Al2CS in I-42d, #122, Mg_Al defect
functional: DD-RSH-CAM
E(+1/0) - E_VBM: 0.59 eV
E_CBM - E(+1/0): 2.32 eV

La6CuAu in I4/mmm, #139, 197Au Mössbauer parameters
functional: r2SCAN
QS(Au): -0.62 mm/s
Vzz(Au): -5.82 ×10²¹ V/m²
(Vxx − Vyy)/Vzz at the Au site: 0.00

AlAs1−xSbx (x = 0.8125)/InAs1−xSbx (x = 0.3125) interface, (001) orientation, at the in-plane lattice constant of GaSb
functional: HSE06 + SOC
Ev(first layer) - Ev(second layer): -0.210 eV
theoretical band gap of the second layer: 0.097 eV

LiTaO3 (11−20) (lithium niobate type) with a Pd (111) overlayer
functional: r²SCAN+rVV10 with HSE06 band edges
barrier height ΦBn: 1.91 eV

CuS (0001) [P63/mmc] on a CdTe (110) [F-43m] substrate
functional: r²SCAN+rVV10
remark: this method failed a lab check: work of separation
ideal work of separation: 0.30 J/m2

MgNi8 in I4/mmm
functional: r²SCAN + SOC
anisotropy constant K: -0.19 MJ/m³
magnetocrystalline energy: -0.015 meV per magnetic atom

In2AlAs3 in I-4m2, #119, As_Al defect
functional: DD-RSH-CAM
E(+2/+1) - E_VBM: 0.27 eV
E_CBM - E(+2/+1): 0.98 eV
E(+1/0) - E_VBM: 0.66 eV
E_CBM - E(+1/0): 0.59 eV

Ge3Sb2O9 in P63/m, #176, holes in the valence band
functional: HSE06 + SOC
300 K Seebeck coefficient when doped to 1e+21 carriers per cubic centimeter: 49 uV/K

NiPSe3 in C2/m
functional: r2SCAN
critical temperature for antiferromagnetic order: 132 K
magnon bandwidth W: 75 meV
slowest magnon speed: 10 km/s
experiment: Néel temperature 206 K

Ruddlesden–Popper Ba3Sn2O7, H_i defect
functional: r²SCAN with HSE06 band edges
E(+1/0) - E_VBM: 3.52 eV
E_CBM - E(+1/0): 0.02 eV
E(0/-1) - E_VBM: 3.52 eV
E_CBM - E(0/-1): 0.02 eV

P42/mbc PdSe(001) on I-42m Cu2ZnGeSe4(001)
functional: r²SCAN+rVV10 with HSE06 band edges
remark: this method missed its lab check
Ev(film) - Ev(substrate): -0.19 eV
Ec(film) - Ec(substrate): -0.07 eV

In0.25Al0.75As0.375P0.625/GaAs interface, (001) orientation, at the in-plane lattice constant of GaAs
functional: HSE06 + SOC
Ec(second layer) - Ec(first layer): -0.076 eV

NiMnTeS in R3m, #160
functional: r²SCAN+rVV10
Ni c-axis RMS displacement at 298 K: 0.111 Å
square root of the mean-square displacement (MSD) of Ni along an axis normal to c at 298 K: 0.109 Å
Mn c-axis RMS displacement at 298 K: 0.139 Å
square root of the mean-square displacement (MSD) of Mn along an axis normal to c at 298 K: 0.113 Å
Te c-axis RMS displacement at 298 K: 0.123 Å
square root of the mean-square displacement (MSD) of Te along an axis normal to c at 298 K: 0.102 Å

Ni4AuZn3 in Pmma, 197Au Mössbauer spectrum
functional: r2SCAN
QS(Au): -0.32 mm/s
Vzz(Au): -2.92 ×10²¹ V/m²
(Vxx − Vyy)/Vzz at the Au site: 0.43

Ba2Ti4O9F2 in C2/m, #12, Cr_Ti defect, site 4i at 0.17 0 0.23, in the growth that favours it most
functional: r²SCAN with HSE06 band edges
remark: further charges may be stable
defect formation energy with EF halfway between the VBM and CBM: 0.78 eV

CdGeAs2 (101) [I-42d]/AgInS2 (101) [I-42d] heterostructure, lattice match 2
functional: r²SCAN+rVV10
remark: this method missed its lab check
Ev(film) - Ev(substrate): 0.22 eV
Ec(film) - Ec(substrate): -0.45 eV

ordered Sn0.25Ge0.75O2 in Immm, #71, Al_Sn defect, in the growth that favours it most
functional: r²SCAN with HSE06 band edges
remark: further charges may be stable
formation energy at the VBM for charge state +1: 1.49 eV
formation energy at the VBM for charge state 0: 1.08 eV
formation energy at the VBM for charge state -1: 2.05 eV

Zr3Te in I-4, #82
functional: r2SCAN
bulk modulus K: 111 GPa

Dy2Co7B3 in P6/mmm, #191
functional: r2SCAN
electronic density of states at the Fermi level N(EF): 0.38 per eV per atom
band value of the electronic specific heat coefficient: 10.7 mJ/(mol K²)

HfV2O7 in Pa-3, Al on Hf's site, in the growth that favours it most
functional: r²SCAN with HSE06 band edges
remark: further charges may be stable
formation energy at the VBM for charge state 0: 2.29 eV
formation energy at the VBM for charge state -1: 3.43 eV

HgUBr6 in P-1
functional: r²SCAN+U
Vzz(Hg): -31.1 ×10²¹ V/m²
(Vxx − Vyy)/Vzz at the Hg site: 0.13
Hg quadrupolar coupling constant CQ (absolute value): 291 MHz
highest NQR transition frequency for Hg: 146 MHz

ordered Ba0.75Sr0.25O in Cmmm, #65, La_Ba defect, site 4f at 0.25 0.25 0.5, in the growth that favours it most
functional: r²SCAN with HSE06 band edges
remark: further charges may be stable
defect formation energy with EF halfway between the VBM and CBM: -1.70 eV

CrNi6Al in P4/mmm, #123
functional: r²SCAN + SOC
chromium orbital moment m_orb for S ∥ c: -0.005 μ_B
Cr orbital moment for magnetization along the a axis: -0.001 μ_B

CuAg5Au2 in Pbam
functional: r2SCAN
Au quadrupolar coupling constant CQ (absolute value): 74.2 MHz
highest NQR transition frequency for Au: 37.6 MHz

Ba4Pt2Bi5 in P2/m, #10
functional: r²SCAN+rVV10
Vzz(Pt): 24.3 ×10²¹ V/m²
(Vxx − Vyy)/Vzz at the Pt site: 0.54

ordered AgInTe1.5Se0.5 in C2, #5
functional: GW (G0W0 from r²SCAN)
theoretical smallest direct gap: 1.06 eV
theoretical band gap including spin-orbit coupling: 0.92 eV
theoretical lowest direct energy gap with spin–orbit effects: 0.92 eV

In4SbAs3 in P-43m, In 3d5/2 core level
functional: HSE06
electron binding energy with the Fermi level taken as zero: 441.45 eV

LaIrAsO in P4/nmm
functional: r2SCAN
Vzz(Ir): 2.90 ×10²¹ V/m²
(Vxx − Vyy)/Vzz at the Ir site: 0.00

MnNi2Ir in I-4m2, #119
functional: r2SCAN
Ir quadrupolar coupling constant CQ (absolute value): 10.1 MHz
highest NQR transition frequency for Ir: 5.04 MHz

SrBiAuSe3 in P21/m, #11
functional: r²SCAN+rVV10
Vzz(Au): 31.7 ×10²¹ V/m²
(Vxx − Vyy)/Vzz at the Au site: 0.34
Au quadrupolar coupling constant CQ (absolute value): 419 MHz
highest NQR transition frequency for Au: 214 MHz

Sr5Bi2OS in P4/mmm, #123
functional: r²SCAN + SOC
remark: The undoped crystal's own electrons and holes change the coefficient by 10 μV/K or more up to 10¹⁸ per cm³ at 900 K, and the second set's often at heavier doping and lower temperature too. Those values hang on the gap, and on giving electrons and holes the same relaxation time. r2SCAN usually makes a gap too narrow. HSE06 gives these bands a gap of 0.90 eV
intrinsic Seebeck coefficient at 300 K: 250 uV/K

Cs2CoPu3O12 in P-1, #2
functional: r²SCAN+U
volume: 17 Å³ per atom